Calculated properties

Task: estimate the r2SCAN+rVV10 result for C12H10CoN6O6 (space group P21/c).
Answer: magnetic moment 0.09 Bohr magnetons per atom

Q: What does r2SCAN meta-GGA give for La3Ni8Zn (space group R3m)?
A: The V/N is 15.2 Å³/atom.

Task: estimate the r2SCAN meta-GGA result for SrCo2Al9 (space group P6/mmm).
Answer: optical reflectivity R at 450 nm 56 %, optical reflectivity R at 550 nm 60 %, optical reflectivity R at 633 nm 59 % and optical reflectivity R at 650 nm 59 %

Q: What does r2SCAN meta-GGA give for Cr2Pd9Sb (space group P4/mmm)?
A: The computed E_g (with SOC) is 0.00 eV.

Task: estimate the r2SCAN meta-GGA result for ZrGa (space group I41/amd).
Answer: formation energy from the elements -0.72 eV atom⁻¹

Q: What does r2SCAN+rVV10 give for C6H6O3 (space group P-1)?
A: The H–O nearest-neighbor distance is 0.99 Å, the C–H nearest-neighbor distance is 1.08 Å and the C–O nearest-neighbor distance is 1.25 Å.

Task: estimate the r2SCAN+U result for SrCaNiF6 (space group P-31c).
Answer: principal component of the electric field gradient at the strontium site -0.76 ×10²¹ V/m², asymmetry parameter η of the Sr EFG tensor 0.00, magnitude of the Sr quadrupole coupling constant 5.57 MHz, highest pure quadrupole resonance frequency of strontium 0.928 MHz, principal component of the electric field gradient at the calcium site 2.42 ×10²¹ V/m² and asymmetry parameter η of the Ca EFG tensor 0.00

Task: estimate the r2SCAN meta-GGA result for Sr8PdIn2 (space group C2/m).
Answer: V/N 39.2 Å³/atom

Q: What does r2SCAN+rVV10 give for Sr3SiCl2 (space group Immm)?
A: The computed E_g^dir is 0.20 eV.

Q: What does r2SCAN+rVV10 give for Ag3Cr(NH3)6(CN)6·2H2O (space group P-1)?
A: The computed E_g^dir is 3.25 eV.

Q: What does r2SCAN meta-GGA give for ScMg2Rh2 (space group Cmmm)?
A: The formation energy from the elements is -0.63 eV atom⁻¹.

Q: What does r2SCAN meta-GGA give for KAgIrF6 (space group P312)?
A: The V/N is 17.6 Å³/atom.